Computed values

compound  space group  system  method  remark  result
CoC2N2S2  C2/m  neutral C-on-Co antisite, 28-atom cell  r²SCAN+rVV10  doubtful  total magnetic moment per cell 3 μ_B; largest atomic spin magnetic moment 1.182 μ_B
cubic CoRu₂Sn  Fm3̄m  Co_Sn⁰, 32 atoms per supercell  PBEsol  doubtful  total magnetic moment per cell 20.39 μ_B
rhombohedral GaInO₃  R3c  V_In⁰, 40 atoms per supercell  LDA  -  total magnetic moment per cell 3 μ_B; largest atomic spin magnetic moment 0.340 μ_B
fluorite CaF₂  -  Hᵢ⁰, 24 atoms per supercell  r2SCAN  -  total magnetic moment per cell 1 μ_B
tetragonal BInN₂  P4̄m2  Pb_In, on 1 of 8 sublattice sites  BLYP  doubtful  total magnetic moment per cell 0.952 μ_B
α-O₅V₂  Pmmn  v_V⁰, 28 atoms per supercell  PBEsol  -  total magnetic moment per cell 1 μ_B; largest atomic spin magnetic moment 0.333 μ_B
Bi₂MnTe₄  -  Sn_Bi in a sheet, with 12.5% tin  PBEsol  -  total magnetic moment per cell 19 μ_B; largest atomic spin magnetic moment 4.013 μ_B
orthorhombic GeO₈Ti₂V  Cmm2  Ge_Ti⁰ (site 2 of 2), 24 atoms per supercell  mBJ  -  total magnetic moment per cell 2 μ_B; largest atomic spin magnetic moment 0.884 μ_B
Hf2CoAuSn2  R3m  neutral Hf vacancy (10-fold site), 24-atom cell  PBE  doubtful: the moment doesn't fit the electron count, so bands are partly filled on this k-mesh  total magnetic moment per cell 1.259 μ_B; largest atomic spin magnetic moment 0.392 μ_B
rutile SnO2  P42/mnm  neutral Sn vacancy, 24-atom cell  PBEsol  -  total magnetic moment per cell 3.937 μ_B; largest atomic spin magnetic moment 0.408 μ_B
hexagonal Ge₃Sn  P6₃mc  P_Ge (next to 3 Ge and 1 Sn), on 1 of 24 sublattice sites  r2SCAN  doubtful  total magnetic moment per cell 0.223 μ_B; largest atomic spin magnetic moment 0.031 μ_B
rhombohedral BiLi₂NbO₆  R3̄  Sn_Bi, on 1 of 4 sublattice sites  revPBE  -  total magnetic moment per cell 1 μ_B; largest atomic spin magnetic moment 0.073 μ_B
trigonal Cd₄S₃Se₃Zn₂  P3m1  V_Cd⁰ (site 3 of 4), 36 atoms per supercell  PBEsol  doubtful  total magnetic moment per cell 0.383 μ_B; largest atomic spin magnetic moment 0.069 μ_B
rhombohedral CdGeO₆SiZn  R3  Al_Si, on 1 of 4 sublattice sites  r2SCAN  -  total magnetic moment per cell 1 μ_B; largest atomic spin magnetic moment 0.086 μ_B
triclinic Hf₄SSe₇  P1  Sb_Se (site 5 of 7), on 1 of 14 sublattice sites  LDA  doubtful  total magnetic moment per cell 0.444 μ_B; largest atomic spin magnetic moment 0.180 μ_B
GaAlNP  P3m1  neutral N vacancy (next to 4 Al), under -1% of biaxial strain in the (0001) plane (on the ordered crystal's own axes), 32-atom cell  LDA  doubtful  total magnetic moment per cell 0.330 μ_B; largest atomic spin magnetic moment 0.016 μ_B
B1 NY  -  Liᵢ⁰, 32 atoms per supercell  LDA  doubtful  total magnetic moment per cell 0.000 μ_B; largest atomic spin magnetic moment 0.000 μ_B
trigonal Cd₃S₂Se₃TeZn₃  P31m  V_Cd⁰, 36 atoms per supercell  vdW-DF-C09  doubtful: the moment doesn't fit the electron count, so bands are partly filled on this k-mesh  total magnetic moment per cell 0.650 μ_B; largest atomic spin magnetic moment 0.165 μ_B
hexagonal Ge₃N₈Si₃  P6̄  V_Ge⁰, 28 atoms per supercell  PBEsol  -  total magnetic moment per cell 3.946 μ_B; largest atomic spin magnetic moment 0.573 μ_B
MgNiO2  C2/m  neutral Ni vacancy (site 2 of 2), 24-atom cell  vdW-DF2  -  total magnetic moment per cell 8 μ_B; largest atomic spin magnetic moment 1.539 μ_B
trigonal Al₄SSe₂Te  P3m1  Cl_Se (site 1 of 2), on 1 of 8 sublattice sites  LDA  doubtful: the moment doesn't fit the electron count, so bands are partly filled on this k-mesh  total magnetic moment per cell 0.778 μ_B; largest atomic spin magnetic moment 0.176 μ_B
cubic Al₂FeO₄  Fd3̄m  Liᵢ⁰, 28 atoms per supercell  PBEsol  -  total magnetic moment per cell 0.034 μ_B; largest atomic spin magnetic moment 3.013 μ_B
monoclinic Al₂Ga₂O₈Si  C2/m  V_Al⁰, 26 atoms per supercell  PBEsol  -  total magnetic moment per cell 3 μ_B; largest atomic spin magnetic moment 0.541 μ_B
hexagonal AlInO₃  P6₃/mmc  Mg_Al, on 1 of 6 sublattice sites  AM05  doubtful: the moment doesn't fit the electron count, so bands are partly filled on this k-mesh  total magnetic moment per cell 0.637 μ_B; largest atomic spin magnetic moment 0.108 μ_B